DFT results

VZrCN [#129]
functional: PBEsol
calculated band gap: 0.0 eV

Si4GeSn3 [R3m]
functional: r2SCAN
calculated band gap: 0.0 eV